DFT results

Calculations on AlGe₄PdPt₃Ti₃ [R3m] with r2SCAN yield a formation energy of -0.81 eV/atom. With r2SCAN, we obtain for Os₄PbSb₁₂(310) surface [Im3̄] a surface energy of 0.86 J/m2. Calculations on Ag₂Se₄W [I4̄2m] with r2SCAN yield a magnetic moment of 0.00 μB/atom. Calculations on C₅Ta₄Yb₂ [P3̄m1] with r2SCAN yield a formation energy of -0.58 eV/atom.